DFT results

1. NbZr₄Te₄ (I4/m): r2SCAN ΔEf -0.9 eV/atom
2. BeZn₃O₄ (I4̄2m): HSE06 ΔEf -1.8 eV/atom